Calculated properties

potassium lithium scandium fluoride K2LiScF6 (space group R-3m)
functional: DFT-HSE06
cell volume per atom: 14.5 Å3/atom